Task: estimate the PBEsol result for trigonal SiSn (space group No. 156).
Answer: average DOS within approximately ±0.4 eV of the Fermi level 0.159 states/eV per atom

Task: estimate the PBEsol result for a (10$\bar{1}$0)-oriented hexagonal ZrNiAl surface (space group No. 189) (slab thickness = 17.7 Å).
Answer: calculated E$_{g}$ 0.0 eV

Q: What does PBEsol give for a neutral Si interstitial in alpha-Si3N4 (space group P31c) (28-atom cell)?
A: The maximum atomic displacement in the host lattice is 0.294 Å.

Task: estimate the LDA result for tetragonal TiSnSi$_{2}$S$_{8}$ (space group No. 111) (remark: doubtful: it includes the strain energy of another functional's geometry).
Answer: mixing energy relative to SnSiS$_{4}$ and TiSiS$_{4}$ in the P$\bar{4}$m2 structure 7.839 meV per atom